First-principles data

Q: What does DFT (r2SCAN) give for Sc₃TaO₇(011) surface (C222₁, No. 20)?
A: The VBM depth below vacuum is 6.89 eV.

Task: estimate the DFT (r2SCAN) result for X1-YSO(100) surface.
Answer: VBM depth below vacuum 5.80 eV

Q: What does DFT (r2SCAN) give for Li₂BeSiSe₄(100) surface (I4̄, No. 82)?
A: The VBM depth below vacuum is 6.19 eV.

Task: estimate the DFT (r2SCAN) result for the (0001) surface of Ta2Te3 (R-3m).
Answer: VBM depth below vacuum 5.02 eV

Q: What does r2SCAN+rVV10 give for the (110) surface of half-Heusler TiCoSb (F-43m) (no spin)?
A: The VBM depth below vacuum is 4.48 eV.

Q: What does DFT (r2SCAN) give for lanthanum beryllate(111̄) surface (C2/c, No. 15)?
A: The VBM depth below vacuum is 4.96 eV.

Task: estimate the DFT (r2SCAN) result for LiGeIrO₄(100) surface (P4₁22, No. 91).
Answer: VBM depth below vacuum 5.81 eV

Task: estimate the r2SCAN+rVV10 result for Ge₆SiTe₇(0001) surface (R3̄, No. 148).
Answer: VBM depth below vacuum 4.10 eV

Q: What does DFT (r2SCAN) give for TiSn₇O₁₆(010) surface (Immm, No. 71)?
A: The VBM depth below vacuum is 7.66 eV.

Task: estimate the DFT (r2SCAN) result for silver hexafluorotantalate(102) surface (P4₂/mcm, No. 132).
Answer: VBM depth below vacuum 8.01 eV

Q: What does DFT (r2SCAN) give for KCuHfS₃(010) surface (Cmcm, No. 63)?
A: The VBM depth below vacuum is 2.00 eV.

Q: What does r2SCAN+rVV10 give for AgGa(CO₃)₂(0001) surface (R3̄, No. 148)?
A: The VBM depth below vacuum is 4.90 eV.

Task: estimate the DFT (r2SCAN) result for Y₂Ti(AsF₆)₄F₆(001) surface (C2/m, No. 12).
Answer: VBM depth below vacuum 10.94 eV

Task: estimate the DFT (r2SCAN) result for thorium titanate(101̄1) surface (P3̄1m, No. 162).
Answer: VBM depth below vacuum 7.11 eV

Q: What does DFT (r2SCAN) give for Ba₃Sc₄O₉(011̄2) surface (R3̄, No. 148)?
A: The VBM depth below vacuum is 4.29 eV.

Task: estimate the DFT (r2SCAN) result for KB₄CN₃(0001) surface (P6̄m2, No. 187).
Answer: VBM depth below vacuum 1.30 eV

Task: estimate the DFT (r2SCAN) result for Na₂DyReO₆(001) surface (P2₁/c, No. 14) (remark: 4f levels left out).
Answer: VBM depth below vacuum 5.29 eV

Q: What does DFT (r2SCAN) give for wurtz-kesterite Li₂ZnSnS₄(010) surface?
A: The VBM depth below vacuum is 6.50 eV.

Q: What does r2SCAN+rVV10 give for CsHfReN₄(100) surface (Pna2₁, No. 33)?
A: The VBM depth below vacuum is 4.69 eV.

Q: What does DFT (r2SCAN) give for LaBS₃(100) surface (Pna2₁, No. 33)?
A: The VBM depth below vacuum is 5.93 eV.

Task: estimate the r2SCAN+rVV10 result for a (110) slab of (SF₆)(F₂) (C2/c, No. 15).
Answer: VBM depth below vacuum 9.68 eV

Task: estimate the r2SCAN+rVV10 result for BiRu₂O₆(0001) surface (P3̄1m, No. 162).
Answer: VBM depth below vacuum 4.28 eV

Task: estimate the DFT (PBEsol) result for the (01-12) surface of delafossite CuAlO2 (R-3m).
Answer: VBM depth below vacuum 4.81 eV

Task: estimate the DFT (r2SCAN) result for RaLa₂O₄(001) surface (Pnma, No. 62).
Answer: VBM depth below vacuum 4.29 eV